Simulation summary

amorphous In-Ga-Zn oxide (In:Ga:Zn = 5:1:6), Ga atom (bonded to 4 O; 3.50 Å from the defect) at an O vacancy holding two H (charge 0; as two H on metals; the missing O was bonded to 3 In; nearest metals In at 2.0 Å, In at 2.4 Å, In at 2.5 Å, In at 2.6 Å and In at 3.1 Å)
functional: LAK on r²SCAN geometries
remark: such values missed their lab check; a learned potential made the glass; includes a lasting rearrangement of the glass
quadrupole interaction constant C_Q of the ⁷¹Ga nucleus: 18.3 MHz

bare RuAl(110), surface Al atom (bonded to 6 Ru and 2 Al, and to F of the adsorbate; 0.1 Å above the adsorbate-free surface's top heavy atom; one of 2 alike) beside reacted XeF2 (split into Xe (on Ru), F (on Al) and F (on Al and Ru)), coverage 1.00 per nm²
functional: RPBE ΔSCF on r²SCAN+rVV10 geometries
remark: its lab check passed, but had no case like this; its calibration, in a metal, may not carry over; other products may be lower
E_B(Al 2p3/2) (E_F = 0, calibrated to one experimental line): 72.34 eV

fluorinated anatase TiO₂(101) carrying 10.3 F/nm², reaction Ti* + 4 F* + 2 Hacac(g) → Ti vacancy + TiF2(acac)2(g) + 2 HF(g) at a top Ti atom (originally bonded to 4 O and 2 F), 1.16 nm² slab cell
functional: ωB97M-V//r²SCAN+rVV10
remark: r2SCAN+rVV10 missed its lab check on which materials etch
overall reaction energy, normalized per atom removed: 3.42 eV

interstitial H in amorphous In-Ga-Zn oxide (In:Ga:Zn = 1:3:2), mean over sites
functional: HSE06 + transition-state theory with r²SCAN prefactors
remark: a learned potential made the glass; not checked against measurements; in r2SCAN it would probably ionise first at some sites; a larger cell would probably lower r2SCAN's barrier at some sites
lg(k/s⁻¹) at 100 °C of the lowest-barrier reaction turning metal-bound H into hydroxyl, q = -1: -0.8
lg(k/s⁻¹) at 250 °C of the lowest-barrier reaction turning metal-bound H into hydroxyl, q = -1: 3.1
lg(k/s⁻¹) at 400 °C of the lowest-barrier reaction turning metal-bound H into hydroxyl, q = -1: 5.3

gaseous TiCp2Me, name: bis(cyclopentadienyl)(methyl)titanium
functional: ωB97M-V//ωB97X-D3(BJ)
remark: not checked against measurements
vertical ionisation energy (VIE): 6.41 eV
adiabatic ionization energy: 6.38 eV
vertical electron affinity: 0.11 eV
adiabatic electron affinity EA_ad: 0.37 eV
VDE of the anion: 0.39 eV

gaseous Rh(NMe2)3, name: tris(dimethylamido)rhodium
functional: ωB97M-V without VV10//ωB97X-D3(BJ)
permanent dipole moment (PDM): 0.00 D

Ir(111), with a quarter layer of O in fcc hollows (2×2), surface Ir atom (bonded to 9 Ir, and to C of the adsorbate; 1.1 Å below the adsorbate-free surface's top heavy atom; one of 2 alike) beside reacted W(CO)6 (split into C4O4W (on Ir and O) and 2 × CO (on Ir)), coverage 0.98 per nm²
functional: r²SCAN+rVV10
remark: other products may be lower
shortest Ir-Ir bond distance: 2.71 Å
maximum Ir–Ir bond length: 2.84 Å
Ir–C bond length to the adsorbate: 1.84 Å

gas-phase dissociative electron attachment e⁻ + GeMe2Br2 → GeMeBr2⁻ + CH3
functional: CCSD(T)//ωB97X-D3(BJ)
remark: not checked against measurements
thermochemical threshold E_th(0 K): 0.33 eV

aqueous conversion of [VO2(C3H4O4)(H2O)3]⁺ (distorted octahedral, singlet, ligand bound by 1 carboxyl O, protonated at carboxyl O ×2) to [VO(C3H4O4)(OH)2(H2O)2]⁺ (octahedral, singlet, ligand bound by 1 carboxyl O, protonated at carboxyl O ×2), balanced by liquid water; ligand, in any protonation state: malonate
functional: PBE0-D3(BJ)/SMD//B3LYP-D4 with no outer waters
remark: not checked against measurements
standard Gibbs free energy change at 25 °C: 4.9 kJ/mol

amorphous oxide with a metal composition of In:Ga:Zn = 4:2:3, In atom (bonded to 6 O; 3.37 Å from the defect) at interstitial H (charge -1; as H on metal; nearest metals Ga at 1.6 Å, Zn at 2.0 Å, In at 2.7 Å, Zn at 3.0 Å and Zn at 3.3 Å)
functional: LAK on r²SCAN geometries
remark: such values missed their lab check, which had only other elements; a learned potential made the glass; usually not the lowest form at this charge
quadrupole coupling constant C_Q of ¹¹⁵In: -142 MHz

rhombohedral yttrium oxyfluoride, Zn replacing Y
functional: HSE06 hybrid DFT
remark: the host's gap may be too narrow; not checked against measurements
(-/+) transition level above the valence band: 1.55 eV
(-/+) transition level below the conduction band: 5.08 eV

ZrO2 in Pca21, Ir on Zr's site, with the pure elements as reservoirs
functional: HSE06 hybrid DFT
remark: a hybrid suits this metal reservoir poorly; not checked against measurements
formation energy ΔE_f with the Fermi level at the center of the bandgap: 9.80 eV
lowest-formation-energy charge state at midgap: -1 e
ΔE_f(q = +3) with the Fermi energy at the VBM: 6.90 eV
ΔE_f(q = +2) with the Fermi energy at the VBM: 6.93 eV
ΔE_f(q = +1) with the Fermi energy at the VBM: 8.08 eV
ΔE_f(q = 0) with the Fermi energy at the VBM: 9.93 eV

low-density amorphous structure of InGaZnO₄ at 4.75 grams per cubic centimetre, O atom (bonded to 1 Ga and 2 Zn; 2.81 Å from the defect) at an O vacancy (charge 0; the missing O was bonded to 2 Ga and 1 Zn; nearest metals Ga at 2.1 Å, Ga at 2.4 Å, Zn at 2.6 Å, In at 3.6 Å and In at 3.6 Å)
functional: r2SCAN meta-GGA
remark: not checked against measurements; a learned potential made the glass; with the core hole its sign may differ
ΔE_B(O 1s, initial state) with respect to the pristine-film O average: -0.22 eV
initial-state ΔBE(O 1s) vs. the same atom without the defect: 0.03 eV

α-gallium(III) nitride, gallium–nitrogen divacancy, spin-polarized, total moment 2 μB at charge state +2 and 1 μB at charge state +1
functional: DD-r²SCAN
remark: from an extrapolated curve; such barriers missed their lab check, and real ones can be far lower
classical barrier to electron trapping by the defect in charge state +2, from configuration-coordinate curves: 1.74 eV

SiGe (F-43m) with Sb replacing 3.7% of the Si atoms (8.7×10²⁰ cm⁻³), long-range-ordered alloy, regularly spaced neutral dopants, constrained to the pristine r2SCAN cell, no SO coupling
functional: r2SCAN meta-GGA
remark: not checked against measurements
Fermi level relative to the conduction band minimum: 0.259 eV

amorphous oxide with a metal composition of In:Ga:Zn = 2:1:1, In atom (bonded to 5 O; to 6 O without the defect; 2.39 Å from the defect) at an O vacancy (charge 0; the missing O was bonded to 2 In, 1 Ga and 1 Zn; nearest metals Zn at 1.4 Å, In at 2.3 Å, In at 2.4 Å, Ga at 2.4 Å and Zn at 3.5 Å)
functional: LAK on r²SCAN geometries
remark: such values missed their lab check, which had only other elements; a learned potential made the glass; it may ionize in a larger cell
quadrupole coupling constant C_Q of ¹¹⁵In: 151 MHz

hydroxylated α-Al₂O₃(0001) termination with 15.3 μ-OH/nm², Zr atom (bonded to 4 N, and to O of the surface) of intact adsorbed Zr(NMe2)4, adsorption density 0.73 nm⁻²
functional: HSE06 ΔSCF on r²SCAN+rVV10 geometries
remark: its lab check passed, but had no case like this; its calibration, in a metal, may not carry over; less sure for a transition metal in a compound
E_B(Zr 3d5/2) (adsorbate-free surface E_vac = 0, calibrated to one experimental line): 184.82 eV

gaseous AsCl2Br, name: bromodichloroarsine
functional: ωB97M-V//ωB97X-D3(BJ)
Br 4p character of the orbital vacated on vertical ionization: 36 %
Cl 3p character of the orbital vacated on vertical ionization: 31 %
As 4p character of the orbital vacated on vertical ionization: 19 %
As 4s character of the orbital vacated on vertical ionization: 13 %
r_rms of the orbital vacated on vertical ionisation: 2.1 Å

beta-silicon nitride, Fe replacing Si, q = -1, spin state 2S = 5
functional: r2SCAN meta-GGA
Fe off-centering distance d_off: 0.06 Å

the aqueous cleavage of the Si-O bond of Si(OH)-O at a corner of the prism Si6O9, on the edge between its two triangles, whose other corners bear H (a cluster model of SiO2) by HF with H3O⁺, 3 further explicit waters, etchant at 1 mol/L, its parts already together, associative path
functional: LC-ωPBE-D3(BJ)/SMD//B3LYP-D4
remark: this method missed its lab check
ΔG‡ at 25 °C (maximum rise in G from the reactants or any prior minimum): 70.9 kJ/mol
decadic logarithm of the Eyring–Polanyi rate per bond in s⁻¹ at 25 °C with the pre-formed etchant complex at 1 mol dm⁻³: 0.4

SiO₂ on pseudomorphic Si₀.₅Ge₀.₅(001) with the in-plane lattice constant of Si, Si dangling bond (backed by two Si and one Ge, a centre of the Pb family) near the interface, 0.9 Å into the Si0.5Ge0.5 from interface 1, total charge +1, reaction: Si-H + H on an anion → bare Si + H2
functional: r²SCAN + transition-state theory with a kT/h prefactor
remark: one path at one site in one model; the reactants have a lower arrangement; a lower spin state wasn't relaxed; the same calculation in HSE06 missed its lab check
log10 k_f (k_f in s⁻¹, ZPE-corrected) at 125 °C: 8.1
log10 k_f (k_f in s⁻¹, ZPE-corrected) at 400 °C: 10.3

gaseous InHPh, name: hydrido(phenyl)indium
functional: ωB97M-V//ωB97X-D3(BJ)
remark: not checked against measurements
adiabatic ionization energy: 6.12 eV

amorphous In-Ga-Zn oxide (In:Ga:Zn = 4:1:1), O atom (neighbours In at 2.06 Å (which has 4 O), Ga at 2.14 Å (5 O), In at 2.19 Å (5 O), Zn at 2.28 Å (5 O); 2.59 Å from the defect) at an O vacancy (charge +2; the missing O was bonded to 3 In and 1 Ga; nearest metals In at 2.2 Å, In at 2.4 Å, Ga at 2.6 Å, In at 2.8 Å and In at 3.8 Å)
functional: r2SCAN meta-GGA
remark: not checked against measurements; a learned potential made the glass; without the cell's charged background, about 0.2 eV higher per unit of positive charge; with the core hole its sign may differ
ΔE_B(O 1s, initial state) with respect to the pristine-film O average: 0.96 eV
initial-state ΔBE(O 1s) vs. the same atom without the defect: 0.79 eV

diamond cubic silicon in #227, substitutional Pt, charge +1, spin 1/2, about C3v symmetry, nucleus: Si with 4 Si at 2.35 to 2.37 Å, 6.04 Å from the atom with the most spin, mean of 3 alike
functional: DD-PBE0 on HSE06 geometries
remark: the isotropic part lacks core polarization
isotropic HFCC of ²⁹Si: -21.6 MHz
²⁹Si anisotropic HFCC A_aniso (A∥ = A_iso + 2A_aniso): -5.03 MHz

isolated system of one neutral nitrogen atom and one neutral ruthenium atom, interaction energy as a fraction of the bare internuclear repulsion, lowest state identified
functional: scalar-relativistic r²SCAN
remark: not checked against measurements
interatomic screening function at 0.45 Å separation: 0.0859
interatomic screening function at 0.5 Å separation: 0.0709
interatomic screening function at 0.6 Å separation: 0.0476
interatomic screening function at 0.7 Å separation: 0.0302
interatomic screening function at 0.8 Å separation: 0.0185
interatomic screening function at 0.9 Å separation: 0.0110

niobium metal in #229, sheared along [11̄1] on (110), cell otherwise free to relax
functional: r2SCAN meta-GGA
remark: the structure may change to another form before the highest stress
min. phonon freq. (21% shear strain, small-supercell q-points, excl. Γ acoustic modes, imaginary if < 0): 1.08 THz

Pt in Fm-3m, Cu on Pt's site at the top of the slip by 1/6[11-2] on (111)
functional: PBEsol on r²SCAN geometries
remark: not checked against measurements
E_seg at the site nearest the fault plane, negative for binding: 0.046 eV
E_seg at the most stable site near the fault, negative for binding: -0.015 eV

CH₂OH/t-WSi₂(112) (Si-terminated)
functional: optB88-vdW//rev-vdW-DF2
remark: the same calculation in rev-vdW-DF2 missed its lab check
formation energy (gas-phase references: CH₄, H₂O, H₂): 0.54 eV

AlN (wurtzite), Y content 4.17% of cation sites, no applied stress, one SQS realization with cell contents Al₄₆Y₂N₄₈
functional: r2SCAN meta-GGA
remark: not checked against measurements
lattice parameter a: 3.137 Å
c lattice parameter: 5.010 Å

gallium in #64, at the r2SCAN equilibrium geometry, lattice constants ordered a < c < b
functional: HSE06 + Boltzmann transport with a constant mean free path
remark: not checked against measurements
transverse orbital magnetoresistance Δρ/ρ at Bλ = 100 T nm (averaged over three axes): 4.5 %
transverse orbital magnetoresistance Δρ/ρ at Bλ = 1000 T nm (averaged over three axes): 74 %
three-axis-averaged longitudinal orbital magnetoresistance at Bλ = 100 T·nm: 1.8 %
three-axis-averaged longitudinal orbital magnetoresistance at Bλ = 1000 T·nm: 30 %

Mo(NH2)F3 adsorbed on Mo/N-terminated β-Mo2N(001)
functional: RPBE//rev-vdW-DF2
remark: the same calculation in rev-vdW-DF2 missed its lab check
formation energy relative to Mo(s), HF(g), NH₃(g) and H₂(g): -3.49 eV

wurtzite zinc(II) oxide, complex formed by S replacing O and Sn replacing Zn, charge +2, C3v symmetry, local vibrational mode: the highest of 2 found about its light atoms, mainly a stretch of Sn-S, in a phonon gap
functional: RPBE at r²SCAN's lattice
remark: its lab check passed, but had no case like this; further local modes may be missing
harmonic wavenumber: 350 cm^-1